- Al₃InSc₁₂ in P4/mmm, Ge(Al) center (site 2 of 2), 1 of 6 replaced: r2SCAN ΔE_sub -0.5 eV
- RuZn6 in Fm-3m: HSE06 volume per atom 15 Å³/atom